{"formula": "InRhRuTi", "sg": "F-43m", "case": "neutral titanium-on-indium antisite defect (TiIn), supercell size: 32 atoms, reference: pure elements", "xc": "DFT-r2SCAN", "E_form [eV]": -0.80}
{"formula": "Nb4Ir3Rh", "sg": "Pmmm", "case": "neutral Ir vacancy (next to 4 Ir and 8 Nb), 32-atom cell, from the pure elements", "xc": "PET-OMAD-S (machine-learned potential)", "E_form [eV]": 3.10}
{"formula": "Ca4Pd2Au", "sg": "R-3m", "case": "neutral Au-on-Pd antisite, 28-atom cell, from the pure elements", "xc": "r²SCAN+SOC", "remark": "doubtful: it includes the strain energy of another functional's geometry", "E_form [eV]": -0.36}
{"formula": "Y3Si", "sg": "Pnma", "case": "neutral yttrium vacancy (VY) (3-fold site), 32-atom host supercell, Y-rich regime", "xc": "DFT-HSE06", "remark": "doubtful: it includes the strain energy of another functional's geometry", "E_form [eV]": 2.26}
{"formula": "Ti2CaSrN4", "sg": "P4mm", "case": "neutral strontium self-interstitial (Sr_i), supercell size: 32 atoms, reference: pure elements", "xc": "DFT (LDA)", "remark": "doubtful: it includes the strain energy of another functional's geometry", "E_form [eV]": 2.55}
{"formula": "Cu2TaTiGe4", "sg": "P4mm", "case": "neutral tantalum vacancy (VTa), supercell size: 32 atoms, reference: pure elements", "xc": "AM05", "remark": "doubtful: it includes the strain energy of another functional's geometry", "E_form [eV]": 2.33}
{"formula": "In2Ni6N", "sg": "P4/mmm", "case": "neutral indium vacancy (VIn), supercell size: 36 atoms, reference: pure elements", "xc": "PET-MAD-S 1.6 (machine-learned potential)", "E_form [eV]": 2.20}
{"formula": "CsMgAgS2", "sg": "Cmme", "case": "neutral Mg vacancy, 30-atom cell, from the pure elements", "xc": "DFT-PBEsol", "E_form [eV]": 5.11}
{"formula": "FeLaSi3", "sg": "I4mm", "case": "neutral iron self-interstitial (Fe_i), supercell size: 25 atoms, reference: pure elements", "xc": "DFT-r2SCAN", "E_form [eV]": 0.99}
{"formula": "Cs5KBi2", "sg": "P-6m2", "case": "neutral K vacancy, 32-atom cell, from the pure elements", "xc": "DFT (LDA)", "remark": "doubtful: it includes the strain energy of another functional's geometry", "E_form [eV]": 1.42}
{"formula": "Ca3Pd2", "sg": "R-3", "case": "neutral Ca vacancy (4-fold site), 30-atom cell, Ca-rich", "xc": "DFT-HSE06", "remark": "doubtful: it includes the strain energy of another functional's geometry", "E_form [eV]": 2.07}
{"formula": "β-cristobalite SiO2", "sg": "I-42d", "case": "neutral O vacancy, 24-atom cell, O-rich", "xc": "DFT (LDA)", "E_form [eV]": 5.54}
{"formula": "Cd4Mg2S3Se3", "sg": "P2/m", "case": "neutral magnesium vacancy (VMg), supercell size: 24 atoms, reference: pure elements", "xc": "mBEEF", "remark": "doubtful: it includes the strain energy of another functional's geometry", "E_form [eV]": 4.37}
{"formula": "YBaB12", "sg": "Fm-3m", "case": "neutral yttrium self-interstitial (Y_i), supercell size: 56 atoms, reference: pure elements", "xc": "DFT-HSE06", "remark": "doubtful: it includes the strain energy of another functional's geometry", "E_form [eV]": 4.52}
{"formula": "Sn3Ga3Au4", "sg": "P3m1", "case": "neutral tin vacancy (VSn) (site 3 of 3), supercell size: 40 atoms, reference: pure elements", "xc": "DFT (LDA)", "remark": "doubtful: it includes the strain energy of another functional's geometry", "E_form [eV]": 1.50}
{"formula": "CuAgPt2Sc4", "sg": "R-3m", "case": "neutral platinum vacancy (VPt), supercell size: 32 atoms, reference: pure elements", "xc": "DFT-PBEsol", "E_form [eV]": 3.30}